According to r2SCAN+rVV10, Pr3Au3Bi4 (space group I-43d) has an enthalpy of formation of -0.87 eV per atom. According to r2SCAN, FeAl3 (space group P42/mnm) has an enthalpy of formation of -0.21 eV per atom. When FeAl3 (C2/m) is measured, the formation enthalpy is -112 kJ/mol. At the r2SCAN level, Sc4SiPTe2 (space group P2/m, monoclinic) shows an enthalpy of formation of -1.33 eV per atom. At the r2SCAN level, CdSbAsO$_6$ (space group P$\bar{3}$1c) shows an enthalpy of formation of -1.46 eV per atom. At the r2SCAN+rVV10 level, the rubidium magnesium protactinium sulfide Rb$_3$MgPa$_3$S$_8$ (space group R$\bar{3}$m) shows an enthalpy of formation of -1.74 eV per atom. At the r2SCAN level, Ti$_3$Al (trititanium aluminide) (space group Pm$\bar{3}$n) shows an enthalpy of formation of -0.23 eV per atom. Experiment gives Ti3Al (P63/mmc) a formation enthalpy of -100.4 kJ/mol (300 K). At the r2SCAN level, CaCe2S2F4 (space group I4/mmm) shows an enthalpy of formation of -3.65 eV per atom. According to r2SCAN+rVV10, Fr2HgTe2 (space group C2/m) has an enthalpy of formation of -0.85 eV per atom. At the r2SCAN+rVV10 level, C$_{14}$H$_{11}$F$_2$N$_3$S (space group P$\bar{1}$) shows an enthalpy of formation of -0.09 eV per atom. At the r2SCAN+rVV10 level, SnH$_3$SBr$_3$ (space group Pmc2$_1$) shows an enthalpy of formation of -0.45 eV per atom. According to r2SCAN+rVV10, TcI$_4$ (technetium(IV) iodide) (space group P2/c) has an enthalpy of formation of -0.22 eV per atom. At the r2SCAN level, the scandium arsenide Sc$_3$As$_2$ (space group P4/m) shows an enthalpy of formation of -1.28 eV per atom. At the r2SCAN level, intermetallic MgFeIr$_6$ (space group P4/mmm) shows an enthalpy of formation of -0.12 eV per atom. At the r2SCAN level, the strontium palladium zinc phosphide Sr$_4$Pd$_5$ZnP$_6$ (space group Immm) shows an enthalpy of formation of -0.95 eV per atom. At the r2SCAN+rVV10 level, C$_{12}$H$_8$N$_2$O$_6$U (space group Cc) shows an enthalpy of formation of -0.64 eV per atom. According to r2SCAN+U, the potassium yttrium plutonium oxide K$_4$YPu$_3$O$_{12}$ (space group P$\bar{1}$) has an enthalpy of formation of -2.75 eV per atom. According to r2SCAN, intermetallic Sc$_4$Rh (space group I4/m) has an enthalpy of formation of -0.41 eV per atom. At the r2SCAN level, CsK$_2$BO$_3$ (space group Pmmn) shows an enthalpy of formation of -2.09 eV per atom. According to r2SCAN, intermetallic SrPt$_3$In$_6$ (space group P2$_1$/m) has an enthalpy of formation of -0.62 eV per atom. At the r2SCAN level, the scandium tin nitride Sc$_6$Sn$_2$N (space group Fm$\bar{3}$m) shows an enthalpy of formation of -0.91 eV per atom. At the r2SCAN level, the rubidium copper fluoride Rb$_3$Cu$_2$F$_7$ (space group I4/mmm) shows an enthalpy of formation of -2.45 eV per atom. At the r2SCAN level, CeSc2WO8 (space group Cmmm) shows an enthalpy of formation of -3.27 eV per atom. According to r2SCAN, the cesium rubidium europium fluoride Cs$_2$RbEuF$_6$ (space group P2$_1$/c) has an enthalpy of formation of -3.37 eV per atom. According to r2SCAN, intermetallic Sr$_2$In$_7$Ga (space group P$\bar{4}$m2) has an enthalpy of formation of -0.40 eV per atom. According to r2SCAN+rVV10, C$_{14}$H$_{10}$ClN$_3$S$_2$ (space group P2$_1$) has an enthalpy of formation of 0.07 eV per atom. According to r2SCAN, Cu$_5$O$_4$(AsO$_4$)$_2$ (space group P$\bar{1}$) has an enthalpy of formation of -0.83 eV per atom. According to r2SCAN, intermetallic Ti$_3$Nb$_{13}$ (space group Amm2) has an enthalpy of formation of 0.02 eV per atom. At the r2SCAN+rVV10 level, CoSbTe$_3$ (space group Pnma) shows an enthalpy of formation of -0.10 eV per atom. At the r2SCAN level, intermetallic Y$_3$MnGa$_{12}$ (space group P4/mmm) shows an enthalpy of formation of -0.41 eV per atom. At the r2SCAN+rVV10 level, C$_{17}$H$_{14}$AuClN$_2$ (space group P$\bar{1}$) shows an enthalpy of formation of 0.04 eV per atom. According to r2SCAN, the rubidium ruthenium oxide Rb$_3$Ru$_2$O$_8$ (space group R$\bar{3}$m) has an enthalpy of formation of -1.39 eV per atom. According to r2SCAN+U, the silver copper fluoride Ag$_4$CuF$_7$ (space group P$\bar{1}$) has an enthalpy of formation of -1.38 eV per atom.